Computed values

formula & space group & theory & cell volume per atom [A^3/atom] \\
\hline
RhAsS & P213 & PBEsol & 15.9 \\